First-principles data

Compound, Space group, Method, Lowest Γ-point phonon frequency excluding acoustic modes (imaginary reported as negative) [cm⁻¹]
Cd3HgS4, P-43m, r2SCAN meta-GGA, 34.02